Computed values

BiAsSe (No. 62)
functional: r2SCAN+rVV10
formation energy: -0.2 eV atom⁻¹

Sc3BO6 (Pnma)
functional: r²SCAN
formation energy: -3.5 eV atom⁻¹